Calculated properties

Tl5PS4Br2 in Amm2 by r2SCAN+rVV10 => mean Bader effective charge Q$_{B}$ of Tl 0.62 e, mean Bader effective charge Q$_{B}$ of P 1.53 e, mean Bader effective charge Q$_{B}$ of S -0.84 e, mean Bader effective charge Q$_{B}$ of Br -0.65 e
GaIn$_{2}$La$_{3}$ in P$\bar{3}$m1 by r2SCAN meta-GGA => La 5d orbital occupancy per atom 2.2, lanthanum 5d band centre (filled states only, Fermi level at zero) -1.79 eV, La 4f orbital occupancy per atom 0.1, lanthanum 4f band centre (filled states only, Fermi level at zero) -1.00 eV, In 5s orbital occupancy per atom 1.2, indium 5s band centre (filled states only, Fermi level at zero) -5.39 eV
MnSrOSe in P2$_{1}$/m by r2SCAN shifted to the HSE06 gap => real part of the refractive index at 589 nm with the electric field 56° off the a axis 2.15, principal index of refraction at λ = 589 nm with vibration direction 27° from c 2.24, refractive index n$_{b}$ at 589 nm 2.29
Au$_{2}$Co$_{2}$Zr$_{5}$ in Cmce by r2SCAN meta-GGA => average Bader volume of Zr 15.1 Å³, average Bader volume of Co 20.1 Å³, average Bader volume of Au 28.3 Å³
Pd$_{4}$Ca$_{2}$Ge$_{3}$As in P$\bar{4}$m2 by r2SCAN meta-GGA => bulk modulus 98 GPa
LiAgHgI4 in I-4 by r2SCAN+rVV10 => closest Li–I contact distance 2.75 Å, closest Ag–I contact distance 2.82 Å, closest Hg–I contact distance 2.83 Å
Pt$_{2}$Rh$_{3}$Mn$_{3}$ in Cmmm by r2SCAN meta-GGA => relative change in magnetic moment per unit volumetric strain, (dM/M)/(dV/V) 0.62, B 193 GPa
Zn$_{5}$Sc$_{4}$Ca in P4/mmm by r2SCAN meta-GGA => 400–700 nm absorption cross section per volume of a sphere in water in the small-particle limit 19 μm²/μm³, 700–1350 nm absorption cross section per volume of a sphere in water in the small-particle limit 8.1 μm²/μm³
Au$_{4}$CeSi$_{2}$ in Cmmm by r2SCAN meta-GGA => plasma frequency ω$_{p}$ 5.04 eV, r.m.s. Fermi speed 7.50 ×10⁵ m/s, product of electrical resistivity ρ and carrier mean free path λ 15.4 ×10⁻¹⁶ Ω m², minimum plasma frequency 4.56 eV, plasma frequency along the direction where it is highest 5.29 eV, product of bulk resistivity and mean free path (ρ$_{0λ}$) along the optimal axis 14.3 ×10⁻¹⁶ Ω m²
AsP$_{3}$ in Cm by HSE06 hybrid DFT => calculated minimum direct band gap 0.76 eV, calculated E$_{g}$^SOC 0.55 eV, calculated minimum vertical band gap in the presence of SOC 0.74 eV
Sn$_{3}$GaRh in C2/m by r2SCAN meta-GGA => ΔE$_{f}$ -0.18 eV atom⁻¹
MnLaGe$_{3}$ in I4mm by r2SCAN meta-GGA => Fermi-level DOS projected onto La 5d orbitals (per eV per La atom) 0.32, Fermi-level DOS projected onto La 4f orbitals (per eV per La atom) 0.099, Fermi-level DOS projected onto Mn 3d orbitals (per eV per Mn atom) 0.79, Fermi-level DOS projected onto Ge 4s orbitals (per eV per Ge atom) 0.045, Fermi-level DOS projected onto Ge 4p orbitals (per eV per Ge atom) 0.27